[HSE] tetragonal TlRb2PO4 in I-42m, no. 121: minimum optical phonon frequency ω_min at the Γ point (imaginary modes negative) = -65.03 cm^-1